Computed values

When WSe$_3$ (P4/mbm) is calculated with optB88-vdW (remark: doubtful: it includes the strain energy of another functional's geometry), the formation energy is 0.02 eV/atom.

We ran LDA on C$_8$H$_4$N$_2$S$_2$ (P2$_1$/c) and found that its directionally averaged hole effective mass (harmonic mean) is 2.591 m_e.

When NiPd$_5$Co$_4$ (P2/m) is calculated with BEEF-vdW, the density of states within about 0.2 eV of the Fermi energy is 1.182 states/eV per atom, the spin polarization near the Fermi level is -76.53 % and the max. atomic spin moment m$_s$ is 1.894 Bohr magnetons.

When NiCo$_3$Ru$_2$ (Pm) is calculated with r²SCAN, the cell volume per atom is 11.8 A^3/atom.

We ran GW (G0W0 from r²SCAN) on Al$_4$CO$_4$ (Cmc2$_1$) and found that its lowest photon energy hν with α ≥ 10 μm⁻¹ is 6.872 eV, its reflectance (589 nm) is 6.784 %, its real part of the complex refractive index at 589 nm is 1.704, its extinction coefficient k at 589 nm is 0.000, its real part of the complex refractive index at 193 nm is 2.069 and its extinction coefficient k at 193 nm is 0.089. In the lab, Al4CO4 (orthorhombic) shows a refractive index of 2.01 (at 589 nm, greatest principal value).

When RuCaC (P4/nmm) (under 1.5 GPa) is calculated with PBEsol+DMFT, the highest long-lived on-site d-electron moment in the paramagnetic (PM) phase is 0.070 Bohr magnetons, the largest instantaneous d-shell magnetic moment is 1.484 Bohr magnetons and the quasiparticle mass enhancement is 1.048.

We ran TPSS on Cu$_2$BaO$_2$ (I4$_1$/amd) (under biaxial strain of +3% in the (001) plane, other dimensions fixed) and found that its calculated band gap E$_g$ is 1.32 eV.

We ran AM05 on VInSrBaO$_6$ (F$\bar{4}$3m) and found that its conduction-band effective mass is 2.08 m_e.

We ran HSE06 on CuLiPb$_2$S$_2$F$_2$ (P$\bar{4}$m2) (-2.4% (001) biaxial strain) and found that its cell volume per atom is 17.0 A^3/atom.

When Bi$_2$SrO$_4$ (C2/m) is calculated with r²SCAN0, the calculated band gap E$_g$ is 4.70 eV.

When Gd2Sc2O (P4/mmm) (at 8 GPa) is calculated with PBEsol+SOC, the magnetic moment is 2.79 μB per atom.

We ran revTPSS on Pt$_4$MgCa$_2$Ge$_3$ (P$\bar{4}$m2) and found that its density of states within about 0.2 eV of the Fermi energy is 0.570 states/eV per atom.